DFT results

rev-vdW-DF2 predicts that Ir(MeCp)(cod) adsorbed on Ir(111) precovered with 3.7 N per nm² (1.61 nm² cell, cod: 1,5-cyclooctadiene) has a shortest C-Ir distance (adsorbate C, surface Ir) of 2.26 angstrom, a max. Ir-C bond length (adsorbate) of 2.37 angstrom and a longest intra-adsorbate C-C bond length of 1.54 angstrom.